triclinic C12H16NiO2S8 [P-1]
functional: rVV10
cell length a: 7.620 Å
b lattice parameter: 8.005 Å
cell parameter along the c axis: 8.738 Å
mass density: 1.792 g/cc
average distance from each atom to its closest neighbor: 1.307 Å

GeC2N4 [Pn-3m]
functional: HSE06
volume: 23 Å³/atom

rhombohedral Ga2Se3 [R-3]
functional: HSE06
remark: doubtful: it includes the strain energy of another functional's geometry
E_form: -0.5 eV atom⁻¹
experiment: Ga2Se3 (phase not stated): formation enthalpy = -406 kJ/mol (298 K, emf cell)

trigonal Fe3Pd2Co3 [P3m1]
functional: SCAN+rVV10
remark: doubtful: it includes the strain energy of another functional's geometry
E_form: 0.0 eV atom⁻¹